MACE-MPA-0 (machine-learned potential) run on NiPtSi₂ (100) surface (Pmn2₁), film thickness 7.0 Å finished: surface energy = 1.59 J/m²
r²SCAN run on monoclinic HfO₂ (010) surface (P2₁/c), film thickness 10.4 Å finished: surface energy = 2.82 J/m²